Calculated properties

According to optB88-vdW//r2SCAN+rVV10, the reaction O-[C3H9Si]* + HfCp2Cl2 → O-Hf(C5H5)2Cl* + [C3H9Si]Cl (HfCp2Cl2 = dichlorobis(cyclopentadienyl)hafnium) at a full inhibitor layer of (dimethylamino)trimethylsilane (bound by SiMe3(NMe2) + H* → SiC3H9* + C2H7N; 2.8 per nm²), less one molecule per cell, on amorphous SiO2 with 4.1 OH per nm² (1.45 nm² cell) (remark: not checked against measurements; a higher saddle may lie on the way; one patch of a glass that a learned potential made; the slab has a lower form) has an E$_{TS}$ relative to the separated reactants of 2.05 eV and a transition-state energy relative to the adsorbed state of 3.16 eV.

According to HSE06-D3(BJ)//r2SCAN+rVV10, the reaction Ru(tmm)(CO)3 → Ru(tmm)(CO)2* + CO (Ru(tmm)(CO)3 = tricarbonyl(trimethylenemethane)ruthenium) at a full inhibitor layer of methanesulfonic acid (bound by MeSO3H + NH2* → CH3SO3* + NH3; 3.4 per nm²) on a-Si$_3$N$_4$ surface bearing 4.3 NH$_2$ groups and 4.3 NH groups per nm² (1.16 nm² supercell) (remark: not checked against measurements; from a constrained structure, not a true saddle; its edge-sharing tetrahedra may be unusually reactive; one patch of a glass that a learned potential made; the slab has a lower form) has an E$_{TS}$ relative to the separated reactants of 3.23 eV, a transition-state energy relative to the adsorbed state of 3.91 eV and a change in transition-state energy due to the inhibitor (inhibited − uninhibited, most favorable site on each) of 2.39 eV.

According to ωB97M-V//r2SCAN+rVV10, the reaction [C4H8O]H* + Hf(NMe2)4 → [C4H8O]Hf(NMe2)3* + HNMe2 (Hf(NMe2)4 = tetrakis(dimethylamido)hafnium) at a full inhibitor layer of butanal (bound by butanal + H* → C4H9O*; 3.0 per nm²) on hydroxylated ($\bar{1}$11) surface of monoclinic ZrO$_2$, with 4.5 bridging OH groups per nm² (1.33 nm² supercell) (remark: not checked against measurements; the top may be a constrained point on the way into the layer) has an E$_{TS}$ relative to the separated reactants of -0.24 eV.

At the r2SCAN+rVV10 level, the reaction B-O + NH3 → B-NH2 + H-O of one molecule with one B-O bond in borophosphosilicate glass with three B and two P to 14 Si (modelled as Si28B6P4O75) (at one 1.37 Å bond picked as typical, with the attacked B bonded to 3 O, and the leaving O to 1 B and 1 Si at an angle of 138° to the bond) (remark: barely checked against measurements; the glass is a bond-switching model; probably about 0.2 eV too low, to judge by coupled cluster on molecules) shows an E$_{TS}$ (vs. free gas + empty glass) of 0.91 eV and an energy barrier relative to the most stable pre-reaction complex at the bond of 1.63 eV.

According to r2SCAN+rVV10, the reaction MoCl5 → MoCl4* + Cl* at a full inhibitor layer of butylphosphonic acid (bound by BuPO3H2 → PC4H10O3* + ½ H2; 5.6 per nm²) on pristine TiN(100) (1.78 nm² supercell) (remark: not checked against measurements; a surface atom is drawn up, over an unknown barrier; from a constrained structure, not a true saddle) has an E$_{TS}$ relative to the separated reactants of 4.22 eV and a change in transition-state energy due to the inhibitor (inhibited − uninhibited, most favorable site on each) of 9.85 eV.

At the r2SCAN+rVV10 level, the reaction [C2H6N]* + HfCp2Cl2 → Cl* + [C2H6N]Hf(C5H5)2Cl (HfCp2Cl2 = dichlorobis(cyclopentadienyl)hafnium) at a full inhibitor layer of bis(dimethylamino)dimethylsilane (bound by SiMe2(NMe2)2 → SiC4H12N* + C2H6N*; 1.3 per nm²) on clean (110) surface of tungsten (1.48 nm² supercell) (remark: not checked against measurements; from a constrained structure, not a true saddle) shows an E$_{TS}$ relative to the separated reactants of 1.37 eV and a transition-state energy relative to the adsorbed state of 1.83 eV.

At the r2SCAN+rVV10 level, the reaction Si-C + NH3 → Si-NH2 + H-C of one molecule with one Si-C bond in amorphous SiBCN with 8 at.% H (Si$_{28}$B$_{24}$N$_{54}$C$_8$H$_{10}$ model) (at one 1.77 Å bond picked for a low transition state and for a low product, with the attacked Si bonded to 2 N and 1 C, and the leaving C to 1 B and 2 Si at angles of 110° and 117° to the bond) (remark: barely checked against measurements; the glass is a bond-switching model; this glass's gap and easiest reactions may be those of defects; probably about 0.2 eV too low, to judge by coupled cluster on molecules; the attacked bond doesn't fully break) shows an E$_{TS}$ (vs. free gas + empty glass) of -0.46 eV and an energy barrier relative to the most stable pre-reaction complex at the bond of 1.42 eV.

At the RPBE//r2SCAN+rVV10 level, the reaction Hf(NMe2)4 → Hf(NMe2)3* + NMe2* (Hf(NMe2)4 = tetrakis(dimethylamido)hafnium) on O-precovered Mo(110) (θ = 0.5 ML, threefold hollows, 2×1 structure) (1.12 nm² supercell) (remark: r2SCAN+rVV10 missed its lab check on barriers; from a constrained structure, not a true saddle) shows an E$_{TS}$ relative to the separated reactants of 0.96 eV.

According to r2SCAN+rVV10, the reaction O-H* + MoO2Cl2 → O-MoO2Cl* + HCl at a full inhibitor layer of 1,2-ethanedithiol (bound by ethanedithiol + OH* → C2H5S2* + H2O; 2.7 per nm²), less one molecule per cell, on OH-terminated amorphous Al$_2$O$_3$ (7.2 OH nm⁻²) (1.11 nm² supercell) (remark: not checked against measurements; one patch of a glass that a learned potential made; the slab has a lower form) has an E$_{TS}$ relative to the separated reactants of -0.40 eV, a transition-state energy relative to the adsorbed state of 1.07 eV, a reaction energy before product desorption, relative to the separated reactants of -1.03 eV and an energy of the separated products relative to the separated reactants of -0.38 eV.

According to r2SCAN+rVV10, the reaction [C5H8N]* + Ru(EtCp)2 → EtCp* + [C5H8N]Ru(EtCp)* (Ru(EtCp)2 = bis(ethylcyclopentadienyl)ruthenium) at a full inhibitor layer of pentanenitrile (bound by BuCN → C5H8N* + ½ H2; 2.5 per nm²) on clean (0001) surface of ruthenium (1.57 nm² supercell) (remark: not checked against measurements; from a constrained structure, not a true saddle) has an E$_{TS}$ relative to the separated reactants of 3.50 eV and a transition-state energy relative to the adsorbed state of 4.45 eV.

According to HSE06-D3(BJ)//r2SCAN+rVV10, the reaction MoCl5 → MoCl4* + Cl* at a full inhibitor layer of acetic acid (bound by AcOH + OH* → C2H3O2* + H2O; 6.7 per nm²), less one molecule per cell, on OH-terminated amorphous HfO$_2$ (6.7 OH nm⁻²) (1.19 nm² supercell) (remark: not checked against measurements; a higher saddle may lie on the way; an unconfirmed saddle; one patch of a glass that a learned potential made) has an E$_{TS}$ relative to the separated reactants of 2.27 eV, a transition-state energy relative to the adsorbed state of 3.78 eV and a change in transition-state energy due to the inhibitor (inhibited − uninhibited, most favorable site on each) of 5.16 eV.

At the rev-vdW-DF2 on r2SCAN+rVV10 geometries level, the reaction Ti-O + H2O → Ti-OH + H-O of one molecule with one Ti-O bond in amorphous phase of TiO$_2$ (attack at the Ti of one TiO6 unit, 1.77 Å bond taken as typical, leaving O shared by 2 Ti with a bridging angle of 155°) (remark: barely checked against measurements; a learned potential made the glass; other bonds change too; probably about 0.2 eV too low, to judge by coupled cluster on molecules; the search is unsure in glasses with a metal; the attacked bond doesn't fully break) shows an E$_{TS}$ (vs. free gas + empty glass) of 1.19 eV.

At the r2SCAN+rVV10 level, the reaction Mg-O + H2O → Mg-OH + H-O of one molecule with one Mg-O bond in amorphous phase of MgAl$_2$O$_4$ (mean of representative bonds, n = 3) (remark: barely checked against measurements; a learned potential made the glass; probably about 0.2 eV too low, to judge by coupled cluster on molecules; the search is unsure in glasses with a metal; at some sites the attacked bond doesn't fully break) shows an E$_{TS}$ (vs. free gas + empty glass) of 1.03 eV.

According to r2SCAN on r2SCAN+rVV10 geometries, the reaction Si-C + H2O → Si-OH + H-C of one molecule with one Si-C bond in hydrogenated amorphous silicon carbonitride (SiCN:H) with 39% H (modelled as Si36N22C28H54) (at one 1.92 Å bond picked for a low transition state, with the attacked Si bonded to 2 N and 2 C, and the leaving C to 1 H and 3 Si at angles of 93°, 102° and 146° to the bond) (remark: barely checked against measurements; the glass is a bond-switching model; probably about 0.2 eV too low, to judge by coupled cluster on molecules) has an E$_{TS}$ (vs. free gas + empty glass) of 0.69 eV and an energy barrier relative to the most stable pre-reaction complex at the bond of 0.96 eV.

According to optB88-vdW//r2SCAN+rVV10, the reaction O-H* + MoCl5 → O-MoCl4* + HCl at a full inhibitor layer of acetic acid (bound by AcOH + OH* → C2H3O2* + H2O; 5.6 per nm²), less one molecule per cell, on Cu$_2$O(100) with 5.6 bridging OH/nm² (model of native copper oxide) (1.43 nm² supercell) (remark: not checked against measurements; an unconfirmed saddle) has an E$_{TS}$ relative to the separated reactants of 0.00 eV, a transition-state energy relative to the adsorbed state of 1.08 eV and a change in transition-state energy due to the inhibitor (inhibited − uninhibited, most favorable site on each) of 1.73 eV.

At the optB88-vdW//r2SCAN+rVV10 level, the reaction [C2H6N]* + Ru(tmm)(CO)3 → [C2H6N]Ru(tmm)(CO)2* + CO (Ru(tmm)(CO)3 = tricarbonyl(trimethylenemethane)ruthenium) at a full inhibitor layer of bis(dimethylamino)dimethylsilane (bound by SiMe2(NMe2)2 → SiC4H12N* + C2H6N*; 1.3 per nm²) on clean (001) surface of C54-type TiSi$_2$ (1.57 nm² supercell) (remark: not checked against measurements; a higher saddle may lie on the way; from a constrained structure, not a true saddle; the constraint may raise the top; the slab has a lower form; the true top may be higher) shows an E$_{TS}$ relative to the separated reactants of 2.36 eV and a transition-state energy relative to the adsorbed state of 3.48 eV.